Calculated properties

Crystal	Case	Functional	Remark	γ_surf (mean of both faces) [J/m2]	Relative energy ΔE referenced to monoclinic P21/c bulk [meV per cation]	Parent bulk phase energy with the monoclinic (P21/c) bulk set to zero [meV per cation]	Magnitude of the vacuum potential step across the slab [eV]
free-standing (001) slab of monoclinic (P21/c) Hf0.5Zr0.5O2 with 6 cation layers	alternating planes of hafnium and zirconium, 2 by 1 cell, pristine surfaces	r²SCAN+rVV10	not checked against measurements	1.92	532.3	0.4	0.48